As_Ga substitutional defect near the Al2O3/In0.5Ga0.5As(110) interface, 9.1 Å into In0.5Ga0.5As from interface 2, lower (110) face of In0.5Ga0.5As against Al2O3, site bonded to 4 As
functional: HSE06
remark: one site in one model
total spin magnetisation in charge state +2: 0.00 Bohr magnetons
d_min of the As atom (bond to As, q = +2): 2.468 Å
IAO charge of the As atom, charge state +2: 0.33 e

CH3CHC* → CH2CHC* + H* on θ-CuAl2(101) (Al/Cu-terminated)
functional: optB88-vdW//rev-vdW-DF2
remark: the same calculation in rev-vdW-DF2 missed its lab check
transition-state energy relative to the adsorbed reactant: 1.38 eV

reaction 2.362 W(s) + CH3CH2OH(g) → 0.02128 W17O47(s) + 2 WC(s) + 3 H2(g)
functional: rev-vdW-DF2
remark: not checked against measurements
ΔE_el for the reaction: -1.23 eV
ΔG_rxn (200 °C, each gas at 1 bar): -2.70 eV
ΔG_rxn (300 °C, each gas at 1 bar): -2.87 eV
ΔG_rxn (400 °C, each gas at 1 bar): -3.05 eV

thermal ALD of NiSi on Ni/Si-terminated NiSi(111) from Ni(iPr-dad)2, then SiH2I2, doses: 10 Pa for 2 s then 100 Pa for 10 s, with 5 s purges, iPr-dad: 1,4-diisopropyl-1,4-diazabutadiene
functional: a mean-field microkinetic model on RPBE//rev-vdW-DF2 (worse than guessing on published processes)
remark: this model missed its lab check; growth from the precursor alone may be false; the model has no sink for the precursor's carbon, so any that stays limits growth; some by-products' volatility is assumed; no growth of NiSi; that may be false, as this functional puts deposition too far uphill
net areal density of Ni atoms added per cycle at 300 °C: 0.0056 atoms/nm²
net areal density of Si atoms added per cycle at 300 °C: 0.0062 atoms/nm²
net areal density of Ni atoms added per cycle at 400 °C: 0.00 atoms/nm²
net areal density of Si atoms added per cycle at 400 °C: 0.043 atoms/nm²

4H-SiC in P63mc, interstitial H next to interstitial O, net spin 1 μB at charge 0 and 0 μB at charge -1, in a metastable form at charge -1
functional: HSE06
remark: one charge is never the lowest (negative U); one charge would lose its carrier to a band; such barriers missed their lab check, and real ones can be far lower
classical activation energy for electron capture at charge 0, from the CC diagram: 0.16 eV

SiH4 adsorbed on a Rh(111) slab already carrying 2.5 Me-amd per nm², 1.57 nm² cell, Me-amd: N,N'-dimethylacetamidinate
functional: rev-vdW-DF2
remark: it may split as it lands
silicon–hydrogen bond length in the adsorbate: 1.49 Å

amorphous C96H54 (a-C:H, [H] = 36 at.%), reaction C=C + HCl → C(Cl)-CH of one molecule with one C=C bond, at one 1.34 Å bond picked for a low transition state, with the attacked C bonded to 3 C, and the double bond's other C to 1 H and 2 C at angles of 119° and 126° to the bond
functional: r²SCAN+rVV10
remark: this method missed its lab check on reaction energies; the glass is a bond-switching model
Gibbs free energy of reaction at 25 °C with each gas at 1 bar: 0.05 eV
Gibbs free energy of reaction at 400 °C with each gas at 1 bar: 0.67 eV
Gibbs free energy of reaction at 900 °C with each gas at 1 bar: 1.48 eV

RhAl in Pm-3m, Ta migration by the vacancy mechanism, on Al's site, paired with a vacancy of Al, rich limits set by the pure elements or spontaneous vacancies, ignoring other compounds
functional: RPBE on r²SCAN geometries
remark: the same calculation in r2SCAN missed its lab check; may not be converged with the cell's size; diffusion in real samples may be far faster
activation energy of diffusion with equilibrium vacancies, Rh-rich: 2.93 eV
activation energy of diffusion with equilibrium vacancies, Al-rich: 4.52 eV

hexafluoroacetylacetone (enol) adsorbed on bare GaN(10-10), coverage 1.01 per nm², intact
functional: HSE06-D3//r²SCAN+rVV10
remark: not checked against measurements; at best metastable, as a reacted form is lower in r2SCAN+rVV10
E_ads (negative for stable adsorption): -2.82 eV

splitting of surface-bound C2H2 into surface-bound CHC and one hydrogen adatom on the silicon/titanium-terminated (131) face of C54 TiSi2 (a-axis shortest, c-axis longest)
functional: optB88-vdW//rev-vdW-DF2
remark: not checked against measurements
ΔE_rxn (species adsorbed separately): 0.64 eV

WC in #187, titanium atoms randomly occupying tungsten lattice sites, concentration 6% on the tungsten sublattice, 2.9 per 100 sites overall
functional: r²SCAN on PBEsol geometries
approximate W share of the projected DOS at the Fermi level: 77 %
approximate C share of the projected DOS at the Fermi level: 14 %
approximate Ti share of the projected DOS at the Fermi level: 9 %

clean MgO(100), ligand transfer O* + NbCl5 → O-NbCl4* + Cl*, which hands Cl to a top Mg atom (originally bonded to 5 O), simulation cell with a 1.41 nm² cross-section parallel to the surface
functional: HSE06-D3(BJ)//r²SCAN+rVV10
remark: not checked against measurements; a higher saddle may lie on the way; the ligand ends on another atom; the saddle may be that of another motion
intrinsic activation energy (relative to the adsorbed reactant): 1.43 eV
E_TS relative to the separated reactants: -1.75 eV
transition-state energy relative to the final state, E_TS − E_FS: 0.21 eV

SiH2CH3 adsorbed on the Mo-precovered (19.4 nm⁻²), Si-terminated (112) surface of tetragonal MoSi2, 1.24 nm² of surface per periodic cell
functional: r²SCAN+rVV10//rev-vdW-DF2
remark: the same calculation in rev-vdW-DF2 missed its lab check on clean surfaces; the surface itself rearranges; the layer rearranges into a lower form than its reference; an adsorbed state may be short-lived
energy of formation from CH4(g), SiH4(g) and H2(g): -2.86 eV
weakening of adsorption relative to the clean surface (positive if weaker): -2.19 eV

rhombohedral Bi2Se3 in #166, vanadium on the Bi site
functional: r²SCAN+rVV10
number of unpaired electrons (q = +1): 1
number of unpaired electrons (q = 0): 2
number of unpaired electrons (q = -1): 3
V site-projected magnetic moment inside the PAW augmentation sphere, defect charge +1: 1.51 Bohr magnetons
V site-projected magnetic moment inside the PAW augmentation sphere, defect charge 0: 1.96 Bohr magnetons
V site-projected magnetic moment inside the PAW augmentation sphere, defect charge -1: 2.56 Bohr magnetons

SiBr2N(CH3)2* → N(CH3)2* + SiBr2* on the Sc/Si-terminated ScSi(010) surface (lattice parameters c < a < b)
functional: harmonic transition-state theory on optB88-vdW//rev-vdW-DF2
remark: the same calculation in rev-vdW-DF2 missed its lab check on barriers; only an estimate, as no saddle converged; further bonds break past the saddle
200 °C forward rate constant, log10(k/s⁻¹): 7.0
300 °C forward rate constant, log10(k/s⁻¹): 8.1
400 °C forward rate constant, log10(k/s⁻¹): 8.8
base-10 logarithm of the per-site reverse rate constant in s⁻¹ at 300 °C and unit coverages: 1.8

(01-12) surface of α-AlF3 at its pentacoordinate site, top Al atom (originally bonded to 5 F) carrying 1 tfac (the surface has 1 F fewer; tfac = trifluoroacetylacetonate), simulation cell with a 1.92 nm² cross-section parallel to the surface
functional: r²SCAN+rVV10
Bader charge on Al: 2.66 e
net Bader charge of all ligands: -0.83 e
Al atom outward displacement: 0.18 Å
shortest bond distance from the Al atom to the surface: 1.79 Å
remaining back-bond count of the Al atom to the surface: 5